Computed values

| Compound | Symmetry | System | Method | Remark | ΔE$_{sub}$ [eV] |
|---|---|---|---|---|---|
| Ge3N4 | P31c | S substituting for N (site 1 of 4), 1 in 16 | GGA-PBEsol | doubtful | 2.9 |